| Compound | Space group | Case | Method | Remark | Result |
|---|---|---|---|---|---|
| SnCl2 + Al(C2H5)3 → Sn(C2H5)Cl + Al(C2H5)2Cl TS (ligand exchange, gas phase) | - | singlet path, step 2 of 2 | ωB97X-D3(BJ) | - | distance between the Al and Cl atoms that become bonded in the reaction 2.19 Å; Mayer bond order of the Al–Cl bond formed in the reaction 0.84 |
| the aqueous cleavage of the Si-N bond of Si(NHSiH3)(NH2)2-NHSiH3 (a cluster model of silicon nitride) by HF2⁻ with NH4⁺ | - | 3 further explicit waters, etchant at 1 mol/L, its parts already together, associative path | ωB97M-V/SMD//B3LYP-D4 | this method missed its lab check | electronic energy of the pre-reaction complex with respect to the separated reactants -54.2 kJ/mol; electronic energy ΔE of the first TS (formation of the silicon-fluorine bond) with the isolated reactants as zero -58.0 kJ/mol; electronic energy of intermediate 1 (adduct) referenced to the infinitely separated reactants -112.8 kJ/mol; electronic energy of the hydrogen-transfer transition state (TS2) referenced to the infinitely separated reactants -92.3 kJ/mol; electronic energy of the second intermediate (adduct) relative to the isolated reactants -108.9 kJ/mol; relative electronic energy of TS3 (Si–F bond forming, separated reactants = 0) -69.2 kJ/mol |
| bare Mo(110) slab | - | C atom (in C2H6Al; bonded to 3 H and Al, and to Mo of the surface) of the adsorbed product of the step AlHMe2 → AlMe2* + H*, coverage 0.89 per nm² | r2SCAN ΔSCF on r2SCAN+rVV10 geometries | not checked against measurements; the product may have lower forms | core-level C 1s binding-energy shift (relative to C bonded to 3 H and Al in gaseous AlHMe2, after adding the adsorbate-free surface's work function) -1.66 eV; initial-state part of the C 1s shift (relative to C bonded to 3 H and Al in gaseous AlHMe2, after adding the adsorbate-free surface's work function) 1.52 eV; final-state (screening) part of the C 1s shift (relative to C bonded to 3 H and Al in gaseous AlHMe2, after adding the adsorbate-free surface's work function) -3.18 eV |
| H_i defect in amorphous In-Sn-Zn oxide, cation ratio In:Sn:Zn = 4:1:1 | - | 150-atom sample no. 5 | HSE06 (relaxed in HSE06) + transition-state theory with r2SCAN prefactors | a learned potential made the glass; the activation energy is too high, to judge by measurements on In-Ga-Zn oxides | defect diffusivity at 100 °C in charge state +1, as log10(D in cm²/s) -17.8; defect diffusivity at 200 °C in charge state +1, as log10(D in cm²/s) -14.3; defect diffusivity at 300 °C in charge state +1, as log10(D in cm²/s) -12.0; defect diffusivity at 400 °C in charge state +1, as log10(D in cm²/s) -10.4 |
| NiAl Σ3 (112)[1-10] symmetric tilt grain boundary (CsCl-type structure) | - | pulled along its normal at 0 K with the lateral lattice held, 44-site bicrystal 4.0 Å across at its narrowest with boundaries 13 Å apart, 450 eV cutoff | GGA-PBEsol | not checked against measurements; usually a few % past an instability | ideal strength in tension, taken as the highest normal stress 23.5 GPa |
| a-InGaZnO4 with OH coverage of 6.9 nm⁻² | - | C atom (in C6H15O3Ti; bonded to 3 H and C; one of 4 alike) of the adsorbed product of the step O-Ti(OiPr)3* + H2O → O-Ti(OH)(OiPr)2* + iPrOH (earlier: Ti(OiPr)4 binds at O-H and loses OiPr as iPrOH), coverage 0.86 per nm² | r2SCAN ΔSCF on r2SCAN+rVV10 geometries | not checked against measurements; one small patch, and a learned potential made the glass; the surface is metastable, as it has a lower form; the product may have lower forms | core-level C 1s binding-energy shift (relative to C bonded to 3 H and C in gaseous Ti(OiPr)4) -0.35 eV; initial-state part of the C 1s shift (relative to C bonded to 3 H and C in gaseous Ti(OiPr)4) 0.38 eV; final-state (screening) part of the C 1s shift (relative to C bonded to 3 H and C in gaseous Ti(OiPr)4) -0.73 eV |
| reaction RuCp2* → Ru(Cp)* + (Cp)* on Ru(10-15) precovered with 1.8 (Cp) per nm² | - | 1.69 nm² cell | harmonic transition-state theory on RPBE//rev-vdW-DF2 | may be too fast, as any rise to the separated fragments isn't counted | log10(sr) at 300 °C, with sr the reactive sticking coefficient without blocking by the layer -10.9 |
| amorphous Ga-Zn-O with Ga:Zn = 1:1 | - | O atom (bonded to 1 Ga and 3 Zn at 1.90 to 2.12 Å), defect-free, quenched sample 8 | LAK on r2SCAN geometries | such values missed their lab check; a learned potential made the glass | ¹⁷O quadrupole coupling constant (C_Q) -1.33 MHz |
| gaseous SiH2 | - | name: silylene | binary-encounter-Bethe (BEB) theory on G0W0 levels//ωB97X-D3(BJ) | not checked against measurements | energy of the electron-impact ionisation cross-section maximum 52 eV |
| α-cristobalite SiO2(101) surface with 4.9 single silanol groups/nm² | - | reaction O-BMe2* + NH3 → O-BMe(NH2)* + CH4 (co-reactant's ligand exchange; following O-H* + BMe3 → O-BMe2* + CH4; the grafted B is bonded to one O of the surface), 1.63 nm² cell | rev-vdW-DF2//r2SCAN+rVV10 | not checked against measurements | adsorption energy prior to reaction (negative values indicate binding) -0.97 eV; energy of reaction ΔEr (reactants and products both separated) -1.24 eV; reaction energy at the best site found, after byproduct desorption and relative to the separated reactants -1.38 eV; pre-desorption reaction energy E_rxn (vs. separated reactants) -1.41 eV; energy cost of releasing the product molecule from the surface into the gas phase 0.17 eV |
| bilayer WSSe with the Se–Se interface (S–W–Se/Se–W–S) and AbA BcB stacking | - | at -2% biaxial strain, sites lettered from the bottom, anions in capitals | r2SCAN+rVV10 | not checked against measurements | electron transfer between the layers (positive when the upper layer gains electrons) 0.80 ×10¹² cm⁻² |
| cubic Sc2O3 | Ia-3 | Al on Sc's site next to a vacancy of Sc, in the lowest form on its migration path | r²SCAN | a rival form or path lies close; the pair may not be bound; not checked against measurements | ΔV_rel (q = -3, EF = EV) 2.2 Å³; trace of the relaxation volume tensor for q = -3, EF at the CBM -1.7 Å³ |